DFT results

With HSE, we obtain for Zn_C in C in Fd3̄m (charge 0, spin 1, about C2v symmetry, nucleus: C with 4 C at 1.49 to 1.56 Å, 1.49 Å from the atom with the most spin, mean of 4 alike) a principal ¹³C hyperfine value (smallest in size) of -5.53 MHz, a principal ¹³C hyperfine value (middle in size) of -8.52 MHz, a principal ¹³C hyperfine value (largest in size) of -9.36 MHz and a core-polarization part of the isotropic ¹³C hyperfine coupling of 0.06 MHz.
Calculations on the gas-phase abstraction pathway from CoCl₂ + SiCl₃ to CoCl + SiCl₄ with transition-state theory with Eckart tunneling on ωB97M-V//ωB97X-D3(BJ) (remark: not checked against measurements; in ωB97M-V at 300 °C it's limited by collisions, so only an upper bound; overstated, as the saddle lies below the reactants) yield a log10 of the rate constant in cm³ molecule⁻¹ s⁻¹ (100 °C, high-pressure limit) of -9.6, a log10 of the rate constant in cm³ molecule⁻¹ s⁻¹ (200 °C, high-pressure limit) of -9.5, a log10 of the rate constant in cm³ molecule⁻¹ s⁻¹ (300 °C, high-pressure limit) of -9.5 and a log10 of the rate constant in cm³ molecule⁻¹ s⁻¹ (400 °C, high-pressure limit) of -9.4.